Compound; System; Theory; Remark; log10 of the forward rate coefficient in s⁻¹ at 200 °C; log10 of the forward rate coefficient in s⁻¹ at 300 °C; log10 of the forward rate coefficient in s⁻¹ at 400 °C; log10 of the reverse reaction rate per site in s⁻¹ at unit coverages and 300 °C
the reaction HCO* → CO* + H* on Mo(321); -; harmonic transition-state theory on optB88-vdW//rev-vdW-DF2; the same calculation in rev-vdW-DF2 missed its lab check on barriers; 8.2; 9.1; 9.8; 4.1
the reaction RuO2* → RuO* + O* on Ru(0001) precovered with 3.9 O per nm²; 1.02 nm² cell; harmonic transition-state theory on r2SCAN+rVV10//rev-vdW-DF2; "the same calculation in rev-vdW-DF2 missed its lab check on clean surfaces' barriers; the layer rearranges into a higher form than its reference, and a lower one may exist"; 7.1; 8.1; 8.8; 9.5